At the r²SCAN on HSE06 geometries level, Sc on Hf's site next to Ta on Hf's site in HfO2 [Pca21] (charge -1, spin 1/2, about C1 symmetry, nucleus: Hf with 7 O at 2.04 to 2.25 Å, 3.51 Å from the atom with the most spin) (remark: hardly checked against measurements for such a metal; the electron may be partly the host's own; the isotropic part lacks core polarization) shows an isotropic hyperfine coupling constant of ¹⁷⁷Hf of 8.11 MHz and a ¹⁷⁷Hf anisotropic hyperfine parameter b (A∥ = a + 2b) of -0.27 MHz.
According to r²SCAN on HSE06 geometries, a Si-on-Hf antisite defect complexed with a Si-on-Hf antisite defect in tetragonal HfSiO<sub>4</sub> [I4<sub>1</sub>/amd] (charge +1, spin 1/2, about C1 symmetry, nucleus: Hf with 8 O at 1.98 to 2.35 Å, 2.35 Å from the atom with the most spin) (remark: the isotropic part lacks core polarization) has an isotropic hyperfine coupling constant of ¹⁷⁷Hf of -11.8 MHz and a ¹⁷⁷Hf anisotropic hyperfine parameter b (A∥ = a + 2b) of -0.49 MHz.
At the HSE06 level, Y on the Zr site complexed with N on the O site in ordered Hf<sub>0.5</sub>Zr<sub>0.5</sub>O<sub>2</sub> [Pc] (polar orthorhombic phase, Hf and Zr in alternate (001) planes, charge +1, spin 1/2, on the O site with 2 Hf and 1 Zr at a mean 2.11 Å, about C1 symmetry, nucleus: Hf with 6 O at 2.01 to 2.20 Å and 1 N at 2.16 Å, 2.16 Å from the atom with the most spin) (remark: the isotropic part lacks core polarization) shows an isotropic hyperfine coupling constant of ¹⁷⁷Hf of -11.9 MHz and a ¹⁷⁷Hf anisotropic hyperfine parameter b (A∥ = a + 2b) of 0.44 MHz.